DFT results

## InGaZnO4 in a low-density amorphous state at 5.24 g/cm³, O atom (bonded to 1 In and 2 Ga; 2.73 Å from the defect) at interstitial H (charge -1; as a hydroxyl; nearest metals Zn at 2.4 Å, In at 2.6 Å, In at 3.0 Å, Ga at 3.2 Å and Ga at 3.2 Å)
LAK on r2SCAN geometries results
remark: such values missed their lab check; a learned potential made the glass; metals trap two of the electrons, and in HSE06 such forms are almost never as stable as charge +1; includes a lasting rearrangement of the glass
oxygen-17 quadrupolar coupling C_Q: 3.51 MHz

## amorphous Ga-Zn-O with Ga:Zn = 1:5, O atom (bonded to 4 Zn; 3.60 Å from the defect) at interstitial H (charge -1; as H on metal; nearest metals Zn at 1.6 Å, Zn at 1.7 Å, Zn at 3.2 Å, Zn at 3.2 Å and Zn at 3.2 Å)
LAK on r2SCAN geometries results
remark: such values missed their lab check; a learned potential made the glass; usually not the lowest form at this charge
oxygen-17 quadrupolar coupling C_Q: 1.71 MHz

## amorphous multicomponent oxide with In, Ga and Zn cations in a mole ratio of 4:2:3, O atom (bonded to 4 In; 2.43 Å from the defect) at an O vacancy holding one H (charge -1; as H on metal; the missing O was bonded to 3 In; nearest metals In at 1.4 Å, In at 2.1 Å, In at 2.3 Å, Zn at 2.9 Å and Zn at 3.3 Å)
HSE06 on r2SCAN geometries results
remark: such values missed their lab check; a learned potential made the glass; it may ionize in a larger cell; metals trap two of the electrons, and in HSE06 such forms are almost never as stable as charge +1
oxygen-17 quadrupolar coupling C_Q: 3.54 MHz

## amorphous-phase Ga2O3, O atom (bonded to 3 Ga; 2.65 Å from the defect) (the 2nd highest in coupling of 3 such) at an O vacancy holding two H (charge +2; as one H on metal and a hydroxyl; the missing O was bonded to 3 Ga; nearest metals Ga at 1.8 Å, Ga at 1.9 Å, Ga at 2.4 Å, Ga at 3.1 Å and Ga at 3.5 Å)
LAK on r2SCAN geometries results
remark: such values missed their lab check; a learned potential made the glass
oxygen-17 quadrupolar coupling C_Q: 4.53 MHz

## amorphous multicomponent oxide with In, Ga and Zn cations in a mole ratio of 1:3:2, O atom (bonded to 1 In and 2 Ga; 3.92 Å from the defect) at interstitial H (charge +1; as a hydroxyl; nearest metals Zn at 2.2 Å, Zn at 2.4 Å, Ga at 2.4 Å, Zn at 2.5 Å and Zn at 2.5 Å)
HSE06 on r2SCAN geometries results
remark: such values missed their lab check; a learned potential made the glass
oxygen-17 quadrupolar coupling C_Q: 5.42 MHz

## amorphous multicomponent oxide with In, Ga and Zn cations in a mole ratio of 3:1:1, O atom (bonded to 4 In and 1 Ga; to 3 In and 1 Ga without the defect; 3.42 Å from the defect) at interstitial H (charge -1; as H on metal; nearest metals Zn at 1.6 Å, Zn at 1.7 Å, In at 2.6 Å, In at 2.7 Å and In at 3.5 Å)
HSE06 on r2SCAN geometries results
remark: such values missed their lab check; a learned potential made the glass; usually not the lowest form at this charge; includes a lasting rearrangement of the glass; the sign means little, as η is near 1
oxygen-17 quadrupolar coupling C_Q: 2.25 MHz

## amorphous In-Zn-O with In:Zn = 2:1, O atom (bonded to 4 Zn at 1.90 to 2.11 Å), defect-free, quenched sample 1
r2SCAN results
remark: such values missed their lab check; a learned potential made the glass
oxygen-17 quadrupolar coupling C_Q: 2.88 MHz
electric field gradient asymmetry parameter: 0.54

## amorphous In-Ga-Zn oxide (In:Ga:Zn = 2:1:1), O atom (bonded to 3 In; 3.07 Å from the defect) at an O vacancy (charge 0; the missing O was bonded to 3 In and 1 Ga; nearest metals In at 1.8 Å, Ga at 1.9 Å, In at 2.6 Å, In at 3.4 Å and In at 3.6 Å)
LAK on r2SCAN geometries results
remark: such values missed their lab check; a learned potential made the glass
oxygen-17 quadrupolar coupling C_Q: 4.50 MHz